DFT results

| crystal | symmetry | functional | remark | highest zone-center phonon frequency [cm⁻¹] |
|---|---|---|---|---|
| Ga4TeSeS2 | P3m1 | PET-MAD-S 1.6+D3(BJ) (machine-learned potential) | without LO-TO splitting | 336 |